| Formula | System | Method | Remark | log10 of the reverse rate constant in s⁻¹ at 300 °C, per site at unit coverages |
|---|---|---|---|---|
| reaction O2* → 2 O* on Ru(10-15) precovered with 0.6 cymene per nm² | 1.69 nm² cell, cymene: p-cymene | harmonic transition-state theory on RPBE//rev-vdW-DF2 | the search may have missed a lower arrangement of the layer | -19.1 |